Compound	Symmetry	Case	Theory	Remark	¹⁷O A-tensor eigenvalue of smallest magnitude [MHz]	¹⁷O A-tensor eigenvalue of intermediate magnitude [MHz]	¹⁷O principal hyperfine coupling constant (largest in magnitude) [MHz]	Core correction A1c to the ¹⁷O Fermi-contact hyperfine coupling [MHz]
theta-Al2O3	-	H interstitial defect paired with a H interstitial defect, charge -1, spin 1/2, about C1 symmetry, nucleus: O with 3 Al at 1.77 to 1.88 Å, 2.26 Å from the atom with the most spin	HSE06	this charge is never the stable one	-29.7	-29.8	-49.4	4.61
monoclinic ZrO2	P21/c	Ga on Zr's site next to a vacancy of O, charge 0, spin 1/2, on the O site with 3 Zr at a mean 2.09 Å, about C1 symmetry, nucleus: O with 4 Zr at 2.11 to 2.28 Å, 4.97 Å from the atom with the most spin	HSE06	this charge is never the stable one	-5.19	-5.31	-8.38	0.52
ordered Hf0.5Zr0.5O2	Pc, #7	Ta substituting for Hf, polar orthorhombic phase, Hf and Zr in alternate (001) planes, charge -2, spin 1/2, about C1 symmetry, nucleus: O with 1 Hf at 2.06 Å, 2 Zr at 2.07 to 2.51 Å and 1 Ta at 2.10 Å, 2.1 Å from the atom with the most spin	HSE06	this charge is never the stable one	3.48	5.77	-8.99	2.02
rutile SnO2	P4_2/mnm, #136	Pd substituting for Sn, charge +1, spin 1/2, about C2v symmetry, nucleus: O with 1 Pd at 1.95 Å and 2 Sn at 2.10 Å, 3.9 Å from the atom with the most spin	HSE06	-	5.76	11.8	-18.8	5.20